At the mTASK level, monoclinic Cd$_3$In$_3$P$_3$Se$_2$S (Cm) shows a theoretical smallest direct gap of 1.970 eV.
At the hybrid DFT (HSE06) level, orthorhombic Cs$_4$Mg$_2$Cd$_2$AsP$_3$ (Fmm2) shows a density of 4.418 g/cm³, a mean distance to the nearest neighbour of 2.988 Å, a lattice constant a of 9.098 Å, a lattice constant b of 9.100 Å, a lattice constant c of 17.67 Å and a mean distance from P to its 4 nearest neighbours of 2.692 Å.